First-principles data

r2SCAN+rVV10 predicts that Mg/W co-doped tetragonal ZrO2 (P42/nmc) with 3.12% Mg and 3.12% W on the cation sites (fully relaxed, single Zr30MgWO64 SQS) has a mean net Bader charge of Mg of 1.77 e, a mean net Bader charge of Zr of 2.69 e, a mean net Bader charge of W of 3.14 e and a mean net Bader charge of O of -1.34 e.

r²SCAN predicts that an In atom (bonded to 6 O at 2.13 to 2.32 Å) in amorphous indium-gallium oxide (3:1 In:Ga) (quenched sample no. 4, free of defects) (remark: such values missed their lab check, which had only other elements; a learned potential made the glass; the sign means little, as η is near 1) has an indium-115 quadrupolar coupling C_Q of 166 MHz and an electric field gradient asymmetry parameter of 0.98.

PBE0-D3(BJ)/SMD//B3LYP-D4 predicts that the aqueous-phase reaction of H3PO4 with Ga(OH)2(AsH2)(H2O) to form P(O)(OH)2(OGa(OH)2(H2O)) and AsH3 (undissociated solutes at 1 mol L⁻¹ in pure water, no explicit solvent molecules) (remark: checked against only a few measurements) has a Gibbs free energy of reaction at 25 °C of -33.2 kJ mol⁻¹.

ωB97M-V//ωB97X-D3(BJ) gives the fragmentation pathway [ClO3F]⁺ → ClO3 + [F]⁺ (gas phase) (remark: not checked against measurements) an energy of dissociation at 0 K of 7.27 eV.

B3LYP-D4/C-PCM gives the second transition state in the aqueous cleavage of the Si-O bond of Si(OCH3)2(CH2OC(O)(C(CH3)(=CH2)))-OCH3 by acid hydrolysis with H3O⁺ (3 further explicit waters, etchant at 1 mol/L, associative path; at this point: Si-O breaks and H transfer) a Si–O distance to the leaving group of 2.287 Å and an imaginary-mode frequency νi (magnitude) of 77 cm⁻¹.

HSE06 gives cubic BiPtSe (P2_13, cubic) (r²SCAN geometry) a ballistic-limit conductance per cross-sectional area, current crossing the (001) plane of 0.351 ×10¹⁵ S/m², a ballistic-limit conductance per cross-sectional area, current crossing the (110) plane of 0.325 ×10¹⁵ S/m² and a ballistic-limit conductance per cross-sectional area, current crossing the (111) plane of 0.333 ×10¹⁵ S/m².

transition-state theory on optB88-vdW//r2SCAN+rVV10 gives the reaction [C2H3O2]* + Ru(acac)3 → acac* + [C2H3O2]Ru(acac)2 (Ru(acac)3 = tris(acetylacetonato)ruthenium) at a full inhibitor layer of acetic acid (bound by AcOH + OH* → C2H3O2* + H2O; 3.4 per nm²) on a-SiO2 (4.1 OH/nm²) (at a gas pressure of 10 Pa, in a 1.45 nm² simulation cell) (remark: not checked against measurements; crowded by its periodic images; from a constrained structure, not a true saddle; one patch of a glass that a learned potential made; the slab has a lower form; with estimated vibrations) a log10 of the first-order rate constant for reaction of the adsorbed species, in s⁻¹, at 250 °C of -13.2.

RPBE + transition-state theory with a kT/h prefactor predicts that an O3≡Si• dangling bond near the SiO2/Si(111) interface (4.8 Å into the amorphous SiO2 from interface 2, total charge 0, reaction: Si• + H2 → Si-H + H) (remark: one path at one site in one model; the same calculation in HSE06 missed its lab check) has a log10 of the zero-point-energy-corrected forward reaction frequency in Hz (s⁻¹) at 125 °C of 9.1 and a log10 of the zero-point-energy-corrected forward reaction frequency in Hz (s⁻¹) at 400 °C of 10.9.